Computed values

monoclinic SbPO4 (space group P2_1/m, monoclinic), Sn-for-Sb substitution (SnSb) by DD-RSH-CAM => transition level ε(+/0) measured from the VBM 2.72 eV, transition level ε(+/0) measured down from the CBM 4.14 eV, transition level ε(0/−) measured from the VBM 2.89 eV, transition level ε(0/−) measured down from the CBM 3.97 eV